DFT results

Compound	Space group	System	Method	Relative DMFT spectral weight of the magnetic ions at the poorer gap edge (taken as 0 for no gap or a gap set by a wide band) [%]
potassium nickel fluoride (K2NiF5)	P4/mmm, #123	double counting: following, kelvin: 600	PBEsol+DMFT at 600 K	50